Simulation summary

formula & symmetry & case & method & volume [Å³ per atom] \\
\hline
CrMo3O12 & Pm & -0.5% uniaxial strain along [010] & rVV10 & 12.7 \\
ordered Ge$_{0.5}$Si$_{0.5}$O$_2$ & Cmmm & - & PET-MAD-S 1.6 (machine-learned potential) & 8.5 \\
ordered Si$_{0.5}$Ge$_{0.3}$Sn$_{0.2}$ & R3m & ε_[0001] = +1.2%, uniaxial & DFT (PBEsol) & 23.7 \\
ordered Sc$_{0.5}$In$_{0.5}$N & R$\bar{3}$m & - & PET-OMat-S+D3(BJ) (machine-learned potential) & 12.0 \\